Simulation summary

hexagonal La2O3 in P-3m1, F on O's site next to a vacancy of O, charge -3, spin 1, on the O site with 6 La at a mean 2.73 Å and the O site with 4 La at a mean 2.39 Å, about C1 symmetry, nucleus: La with 6 O at 2.41 to 2.94 Å, 3.71 Å from the atom with the most spin by hybrid DFT (HSE06) (remark: hardly checked against measurements for such a metal; the ground state is unsure; the orbital term is left out, and may be large; the isotropic part lacks core polarization) -> isotropic ¹³⁹La hyperfine coupling a -12.7 MHz, axial ¹³⁹La hyperfine coupling b (A∥ = a + 2b) -3.30 MHz